Simulation summary

Experiment gives ZnFe2O4 (Fd-3m) a thermal conductivity of 6.28 W/(m K) (spinel, 298 K, approximate). Boltzmann equation in r²SCAN+U gives franklinite (zinc iron oxide) (temperature: 300) (remark: without scattering by spins) a mean lattice thermal conductivity in r2SCAN+U at 300 K of 19.84 W/(m K), a lattice thermal conductivity in its worst direction at 300 K by the Boltzmann equation in r2SCAN+U of 19.84 W/(m K) and a ratio of the best direction's lattice thermal conductivity to the worst's at 300 K by the Boltzmann equation in r2SCAN+U of 1.00.
Boltzmann equation in r²SCAN+U gives antipovite (Cu₅O₁₀P₂) (temperature: 300) (remark: without scattering by spins) a mean lattice thermal conductivity in r2SCAN+U at 300 K of 1.63 W/(m K), a lattice thermal conductivity in its worst direction at 300 K by the Boltzmann equation in r2SCAN+U of 1.06 W/(m K) and a ratio of the best direction's lattice thermal conductivity to the worst's at 300 K by the Boltzmann equation in r2SCAN+U of 2.04.
Boltzmann equation in r²SCAN+U predicts that Ni2FeSbO6 [R3] (temperature: 300) (remark: without scattering by spins) has a mean lattice thermal conductivity in r2SCAN+U at 300 K of 12.67 W/(m K), a lattice thermal conductivity in its worst direction at 300 K by the Boltzmann equation in r2SCAN+U of 12.33 W/(m K) and a ratio of the best direction's lattice thermal conductivity to the worst's at 300 K by the Boltzmann equation in r2SCAN+U of 1.08.
Boltzmann equation in r²SCAN+U gives ilmenite-type NiMnO3 [R-3] (temperature: 300) (remark: without scattering by spins) a mean lattice thermal conductivity in r2SCAN+U at 300 K of 25.09 W/(m K), a lattice thermal conductivity in its worst direction at 300 K by the Boltzmann equation in r2SCAN+U of 23.18 W/(m K) and a ratio of the best direction's lattice thermal conductivity to the worst's at 300 K by the Boltzmann equation in r2SCAN+U of 1.12.